DFT results

Q: What does r²SCAN+U give for monoclinic Fe1 O8 P2 Tl1 in C2/m, #12?
A: The electron effective mass mn* (density of states) is 1.6 m₀, the CB effective density of states at 300 K is 5.3e+19 cm⁻³, the CB1–CB2 separation within the CBM spin channel is 0.26 eV, the mh is 1.9 m₀, the hole DOS mass mdh is 2.8 m₀ and the effective density of states at the valence band edge at 300 K is 1.2e+20 cm⁻³.

Q: What does r²SCAN give for Lu7YO12 in I212121?
A: The electron effective mass mn* (density of states) is 0.45 m₀, the CB effective density of states at 300 K is 7.7e+18 cm⁻³, the energy difference between the first and second conduction bands is 0.87 eV, the mh is 4.1 m₀, the hole DOS mass mdh is 5.9 m₀ and the effective density of states at the valence band edge at 300 K is 3.6e+20 cm⁻³.

Q: What does r²SCAN give for monoclinic Mg1 Na2 S4 U1 in P2/m, #10?
A: The electron effective mass mn* (density of states) is 2.4 m₀, the CB effective density of states at 300 K is 9.3e+19 cm⁻³, the CB1–CB2 separation within the CBM spin channel is 0.17 eV, the spin splitting between the conduction band edges is 0.86 eV, the mh is 1.9 m₀ and the hole DOS mass mdh is 5.3 m₀.

Task: estimate the r²SCAN+rVV10 result for monoclinic Mg1 Se4 Sn2 in C2/m, #12.
Answer: electron effective mass mn* (density of states) 0.41 m₀, CB effective density of states at 300 K 6.7e+18 cm⁻³, energy difference between the first and second conduction bands 1.63 eV, mh 0.55 m₀, hole DOS mass mdh 1.5 m₀ and effective density of states at the valence band edge at 300 K 4.7e+19 cm⁻³

Task: estimate the r²SCAN+rVV10 result for triclinic C16H14O2S in P-1, #2.
Answer: electron effective mass mn* (density of states) 8.0 m₀, CB effective density of states at 300 K 5.7e+20 cm⁻³, energy difference between the first and second conduction bands 0.08 eV, mh 7.0 m₀, hole DOS mass mdh 8.7 m₀ and effective density of states at the valence band edge at 300 K 6.4e+20 cm⁻³

Task: estimate the r²SCAN result for triclinic Ag4 P3 Se4 in P-1, #2.
Answer: electron effective mass mn* (density of states) 0.82 m₀, CB effective density of states at 300 K 1.8e+19 cm⁻³, energy difference between the first and second conduction bands 0.41 eV, mh 1.8 m₀, hole DOS mass mdh 3.5 m₀ and effective density of states at the valence band edge at 300 K 1.7e+20 cm⁻³

Task: estimate the r²SCAN result for monoclinic Bi1 La2 O5 in C2, #5.
Answer: electron effective mass mn* (density of states) 1.2 m₀, CB effective density of states at 300 K 3.4e+19 cm⁻³, energy difference between the first and second conduction bands 2.43 eV, mh 5.0 m₀, hole DOS mass mdh 6.9 m₀ and effective density of states at the valence band edge at 300 K 4.6e+20 cm⁻³

Task: estimate the r²SCAN+rVV10 result for monoclinic C16H12MnN8 in C2/c, #15.
Answer: electron effective mass mn* (density of states) 6.0 m₀, CB effective density of states at 300 K 3.7e+20 cm⁻³, CB1–CB2 separation within the CBM spin channel 0.08 eV, hole DOS mass mdh 17 m₀, effective density of states at the valence band edge at 300 K 1.7e+21 cm⁻³ and energy separation to the next valence band of the same spin 0.30 eV

Q: What does r²SCAN give for Ca12Be17O29 in F-43m?
A: The electron effective mass mn* (density of states) is 0.86 m₀, the CB effective density of states at 300 K is 2e+19 cm⁻³, the energy difference between the first and second conduction bands is 1.71 eV, the mh is 1.2 m₀, the hole DOS mass mdh is 1.2 m₀ and the effective density of states at the valence band edge at 300 K is 3.2e+19 cm⁻³.

Q: What does r²SCAN give for monoclinic Ag1 O1 in P2_1/c, #14?
A: The electron effective mass mn* (density of states) is 2.0 m₀, the CB effective density of states at 300 K is 7e+19 cm⁻³, the energy difference between the first and second conduction bands is 0.66 eV, the mh is 1.4 m₀, the hole DOS mass mdh is 3.3 m₀ and the effective density of states at the valence band edge at 300 K is 1.5e+20 cm⁻³.

Q: What does r²SCAN+rVV10 give for Sc2CF2 in R-3m?
A: The electron effective mass mn* (density of states) is 2.4 m₀, the CB effective density of states at 300 K is 9.5e+19 cm⁻³, the energy difference between the first and second conduction bands is 2.58 eV, the mh is 2.1 m₀, the hole DOS mass mdh is 5.6 m₀ and the effective density of states at the valence band edge at 300 K is 3.3e+20 cm⁻³.

Q: What does r²SCAN give for monoclinic Ge1 Rh1 Te1 in P2_1/c, #14?
A: The electron effective mass mn* (density of states) is 0.72 m₀, the CB effective density of states at 300 K is 1.5e+19 cm⁻³, the energy difference between the first and second conduction bands is 0.00 eV, the mh is 0.36 m₀, the hole DOS mass mdh is 0.77 m₀ and the effective density of states at the valence band edge at 300 K is 1.7e+19 cm⁻³.